DFT results

ScAgGe in P6̄2m, #189; r2SCAN; CIELAB lightness L* 76; color coordinate a* -1; yellowness (b*) 0.00; CIELAB chroma C* 1
Y₂Se in Cmcm, #63; r2SCAN+rVV10; real part of the dielectric function at 633 nm 2.6; absorptive part ε_2 of the complex permittivity for 633 nm light 11
CsVP₂S₇ in C2, #5; r2SCAN shifted to the HSE06 gap; long-wavelength refractive index 2.14; high-frequency relative permittivity 4.57; refractive index at 589 nm 2.23; birefringence Δn at long wavelengths 0.180; refractive-index anisotropy at 589 nm 0.238; direct absorption edge (α = 1 μm⁻¹) 2.51 eV
Sr₃Pd₂Au₉ in Immm, #71; r2SCAN; imaginary part of the interband dielectric function at 3 eV 10; imaginary part of the interband dielectric function at 5 eV 5.0
CsRbPdF₆ in P3m1, #156; r2SCAN; m_n* parallel to the (001) plane 6.8 m_e
Pt₂ZnAl₂ in P3̄m1, #164; r2SCAN; size of the Al NMR quadrupolar coupling C_Q 8.42 MHz; max. NQR freq. (Al) 2.53 MHz
V₅GeB₂ in I4/mcm, #140; r2SCAN; shear elastic modulus 173 GPa; elastic modulus (E) 415 GPa; Poisson ratio (ν) 0.20; crystal density 6.40 g/cm3; incompressibility K 229 GPa; universal elastic anisotropy index 0.07
Y₂S₃ in C2/m, #12; r2SCAN+rVV10; 44 component of the elastic stiffness tensor in Voigt notation 36.5 GPa; 55 component of the elastic stiffness tensor in Voigt notation 37.2 GPa; 66 component of the elastic stiffness tensor in Voigt notation 35.3 GPa; 15 component of the elastic stiffness tensor in Voigt notation -6.3 GPa; 25 component of the elastic stiffness tensor in Voigt notation 7.5 GPa; 35 component of the elastic stiffness tensor in Voigt notation 0.9 GPa
AuInS₂ in I4̄2m, #121; r2SCAN + SOC; band gap E_g including spin-orbit coupling (r2SCAN) 2.12 eV
RhSbSe in P2₁3, #198; r2SCAN; average Bader volume of Rh 17.7 Å3; average Bader volume of Sb 21.1 Å3; average Bader volume of Se 21.5 Å3
Ni₃CuGa₂ in P4/mmm, #123; r2SCAN; reflectance at 450 nm 47 %; reflectance at 550 nm 54 %; reflectance at 633 nm 59 %; reflectance at 650 nm 60 %
Ca4InAl in C2/c; r2SCAN; 44 component of the elastic stiffness tensor in Voigt notation 12.1 GPa; 55 component of the elastic stiffness tensor in Voigt notation 14.6 GPa; 66 component of the elastic stiffness tensor in Voigt notation 11.3 GPa; 15 component of the elastic stiffness tensor in Voigt notation 10.8 GPa; 25 component of the elastic stiffness tensor in Voigt notation 3.7 GPa; 35 component of the elastic stiffness tensor in Voigt notation 0.5 GPa
BiAlSeCl₄ in I4̄, #82; r2SCAN+rVV10; effective mass of holes in the a–b plane 19 m_e; hole effective mass along c 14 m_e
CsLi₂P in Pmmn, #59; r2SCAN+rVV10; energy spacing of the two uppermost valence bands 0.14 eV
C6H4N2O7U in C2; r2SCAN+rVV10; electron DOS effective mass 23 m_e; conduction-band effective DOS at 300 K 2.9e+21 cm⁻³; energy separation between the two lowest conduction bands 0.00 eV; hole mass 15 m_e; effective hole mass for density of states calculations 15 m_e; effective valence band density of states (300 K) 1.5e+21 cm⁻³
AgCu₃Co₄O₁₂ in Im3̄, #204; r2SCAN+U; average Bader volume of Ag 13.0 Å3; average Bader volume of Cu 8.2 Å3; average Bader volume of Co 6.9 Å3; average Bader volume of O 9.4 Å3
Rb₂Ce₂USe₆ in C2/m, #12; r2SCAN+rVV10; net magnetization 0.36 Bohr magnetons per atom
Sr3Au2In7 in R-3m; r2SCAN; strontium 4d density of states at the Fermi energy per eV per strontium atom 0.45; gold 5d density of states at the Fermi energy per eV per gold atom 0.071; indium 5s density of states at the Fermi energy per eV per indium atom 0.067; indium 5p density of states at the Fermi energy per eV per indium atom 0.37
Sc₆ZnP₂S₃ in C2/m, #12; r2SCAN; B_0 95 GPa
Sr₃Si₄ in Immm, #71; r2SCAN; 44 component of the elastic stiffness tensor in Voigt notation 33.9 GPa; 55 component of the elastic stiffness tensor in Voigt notation 32.0 GPa; 66 component of the elastic stiffness tensor in Voigt notation 47.7 GPa
Nb₅W₂Mo₅ in C2/m, #12; r2SCAN; width of the hyperbolic region 0.00 eV; mean imaginary part of the interband dielectric function from 800 to 2500 nm 39
HoMoO₄Cl in C2/m, #12; r2SCAN shifted to the HSE06 gap; refractive index n_b at 589 nm 1.92; refractive index along the c axis at 589 nm 2.04; RI (589 nm, ⊥ bc plane) 2.05
K2HgSiTe4 in I-42m; r2SCAN+rVV10 shifted to the HSE06 gap; calculated excess of the optical onset over the energy gap 0.31 eV; direct absorption edge (α = 10 μm⁻¹) 2.35 eV; α at 589 nm (direct transitions only) 6.7 per μm; photovoltaic efficiency limit of a 0.5 μm film from direct optical transitions 23.8 %
Sr₂Rh₃IrAs₄ in P4̄m2, #115; r2SCAN (remark: metallic, and in good metals electrons carry most of the heat); ratio of bulk modulus to shear modulus 2.74; speed of sound (longitudinal) 4.56 km s⁻¹; transverse sound velocity 2.26 km s⁻¹; mean sound velocity v_m 2.54 km s⁻¹; θ_Debye 284 K; lower limit of lattice thermal conductivity 0.72 W/m-K